HCHO(ads) → HCO(ads) + H(ads) on Ru(0001) at a PhEt precoverage of 1.3 nm⁻² (1.59 nm² cell, PhEt: ethylbenzene) was studied in r2SCAN+rVV10//rev-vdW-DF2 (remark: the same calculation in rev-vdW-DF2 missed its lab check on clean surfaces' barriers; any barrier to entering the layer is left out), where its saddle-point energy with respect to the gaseous reactant equals -1.55 eV.
Within rev-vdW-DF2, the reaction AlH3(N(CH3)3)* → AlH2(N(CH3)3)* + H* on Mo(110) precovered with 10.7 F per nm² (cell cross-section 1.12 nm^2) (remark: this method missed its lab check on clean surfaces' barriers; the layer has a lower arrangement that the search missed; the layer rearranges into a higher form than its reference, and a lower one may exist) is found to have a saddle-point energy with respect to the gaseous reactant of -3.26 eV and a ΔETS relative to the clean surface (gas-phase reference for both) of 0.19 eV.
the reaction HCOOH* → COOH* + H* on Rh(111) precovered with 1.3 acac per nm² (1.57 nm² cell, acac: acetylacetonate) was studied in optB88-vdW//rev-vdW-DF2 (remark: the same calculation in rev-vdW-DF2 missed its lab check on clean surfaces' barriers; any barrier to entering the layer is left out), where its saddle-point energy with respect to the gaseous reactant equals -0.30 eV.
the reaction HCOOH* → CHOH* + O* on Ir(211) precovered with 1.6 (EtCp) per nm² (1.82 nm² cell) was studied in r2SCAN+rVV10//rev-vdW-DF2 (remark: the same calculation in rev-vdW-DF2 missed its lab check on clean surfaces' barriers; any barrier to entering the layer is left out), where its saddle-point energy with respect to the gaseous reactant equals -0.62 eV.